Calculated properties

Formula	System	Method	Workfunction [eV]
PdTaNbS6	freestanding sheet, +2% in-plane biaxial strain	PBE	5.6
TiReS4	sheet, -0.75% biaxial strain in its plane	PBEsol	5.8